Simulation summary

Q: What does r2SCAN+D3(BJ) give for TlScTe3 [Cmc2_1, no. 36] (using the ScInTe3 cell parameters)?
A: The min. optical phonon freq. at Γ (imag. as negative) is 21.60 cm^-1.

Q: What does PBEsol give for Rb2LiInF6 [Fm-3m]?
A: The min. optical phonon freq. at Γ (imag. as negative) is 87.01 cm^-1.